We ran PET-MAD-S 1.6+D3(BJ) (machine-learned potential) on marcasite-type ruthenium diantimonide (ε_biax = -2.4% in the (001) plane) (remark: without LO-TO splitting) and found that its highest-frequency Γ mode without LO–TO splitting is 273 cm-1. We ran PBEsol on macedonite (lead titanium oxide) (ε_biax = -1% in the (001) plane) (remark: doubtful) and found that its hole conductivity effective mass (directional harmonic mean) is 0.477 mₑ. When hexagonal Zr6NiTe2 [P-62m, #189] ((0001) biaxial strain, ε∥ = +3.6%, ε⊥ = 0) is calculated with PBEsol, the density of electronic states g(E) within roughly 0.2 eV on either side of the Fermi level is 0.694 states/eV per atom, the elastic strain energy is 45.79 meV/atom and the average of the two in-plane principal stresses (tension taken as positive) is 9.024 GPa. We ran PBEsol on tetragonal YAgTe2 [P-421m, #113] ([110] axis strained by +2%, remaining dimensions unchanged) and found that its calculated direct band gap is 0.868 eV. When orthorhombic Sc2InN3 [Immm, #71] (ε_biax = -1.2% in the (001) plane) is calculated with PBEsol, the εs is 40.6. We ran r2SCAN on Y3GeN3O2 [Fmm2] and found that its ρ is 6.056 g/cm3, its nearest-neighbor distance averaged over all atoms is 2.053 Å, its lattice constant a is 9.123 Å, its b-axis length is 11.08 Å, its length of lattice vector c is 8.967 Å and its average first-shell bond length around the Y site is 2.560 Å. We ran HSE06@PBE on monoclinic TaNbSe5 [Cm, #8] and found that its calculated direct band gap is 1.315 eV. We ran PBEsol on monoclinic Co8GeSi3 [Pm, #6] and found that its average distance from the Co site to its 13 nearest neighbors is 2.505 Å. We ran PBE+U on trigonal Pb2SnNb3O9 [P-3m1, #164] and found that its density of electronic states g(E) within roughly 0.4 eV on either side of the Fermi level is 0.362 states/eV per atom. When hexagonal Nb4Sb2O [P-6m2, #187] is calculated with MACE-MPA-0 (machine-learned potential) (remark: doubtful: it relaxed to a cell whose proportions differ from the given one's by over 8%), the minimum optical phonon frequency ω_min at the Γ point (imaginary modes negative) is -51.92 cm-1. We ran PBE on HfTiSiGe [Pmm2] and found that its formation energy per atom is -0.46 eV per atom. We ran r2SCAN on orthorhombic MgCrPBr [Pmm2, #25] (applied [010]–[001] shear of +1.5%) and found that its density of electronic states g(E) within roughly 0.2 eV on either side of the Fermi level is 0.381 states/eV per atom, its average electron speed at the Fermi level is 2.961 10⁵ m/s, its spin polarization near EF is 100 % and its maximum spin magnetic moment on a single atom is 3.715 μ_B.